Crystal	Symmetry	System	Method	Remark	Result
copper (Cu)	Fm-3m, No. 225	indium as a solute on the (100) face, surface: vicinal (9 -1 1), unreconstructed, step direction: [011], terrace width: 11.4 Å, line density: 1 In per 7.6 Å of step, site: step edge, substituting Cu	DFT (PBEsol)	converged only to about 0.04 eV	work function minus that of the bare surface -0.03 eV
step in which adsorbed RuHCl3 and adsorbed H react to give adsorbed RuCl3 and adsorbed H2 on Ru(0001)	-	-	rev-vdW-DF2	this method missed its lab check; only an estimate, as no saddle converged; further bonds break past the saddle	energy barrier measured from the isolated adsorbed reactants 1.22 eV
a (110) superlattice of rutile TiO2 and GeO2	-	1 and 3 cation planes in turn, stress-free, space group Pmmm, the ideal rutile cell's axes a ≤ b	r2SCAN+rVV10	not checked against measurements	length of lattice vector a 4.458 Å; length of lattice vector b 4.458 Å; c-axis lattice constant 2.889 Å; volume per f.u. 28.70 Å³
m-hafnium(IV) oxide	-	nitrogen–fluorine defect pair (N(O)–F(O)), charge +1, spin 1/2, on the O site with 3 Hf at a mean 2.08 Å and the O site with 3 Hf at a mean 2.08 Å, about C1 symmetry, nucleus: F with 3 Hf at 2.17 to 2.28 Å and 1 O at 2.48 Å, part of the defect, 2.76 Å from the atom with the most spin	PBEsol on HSE06 geometries	this charge is never the stable one; in a test radical the isotropic part was over 25% off the all-electron value	isotropic ¹⁹F hyperfine coupling constant 15.0 MHz; ¹⁹F dipolar hyperfine coupling T (A∥ = A_iso + 2T) 13.1 MHz